With r2SCAN-D4/SMD//B3LYP-D4 with 12 explicit outer waters, we obtain for the aqueous-phase deprotonation step [Sr(C4H4O6)(H2O)6] → [Sr(C4H4O6)(OH)(H2O)5]⁻ + H⁺ (ligand, in any protonation state: L-tartrate) (remark: the same calculation in ωB97M-V/SMD missed its lab check; the method's mean absolute error on like measurements is 2.6 log units) a pK_a at 25 °C of 10.1.